α-cristobalite SiO2(101) surface with 4.9 single silanol groups per nm², band of the bend of CH bonded to two C and Hf (mixed with the C-C stretch of CH bonded to two C and Hf; the 3rd highest in wavenumber of 5 such; 2 modes per cell) at the reacting site before the step O-Hf(C5H5)(OH)2* + H2O → O-Hf(OH)3* + CpH (earlier: HfCp(NMe2)3 binds at O-H and loses NMe2 as HNMe2, then H2O replaces the grafted group's NMe2 with OH, releasing HNMe2 (twice)), supercell cross-section 1.6 nm²; PBEsol (remark: not checked against measurements); I_IR per cell (E ⊥ surface): 5.5 km/mol